Computed values

MgZnO2 (Ima2) (under uniaxial strain of +0.75% in the [010] direction) was studied in vdW-DF-C09, where its cell volume per atom equals 12.0 Å^3/atom.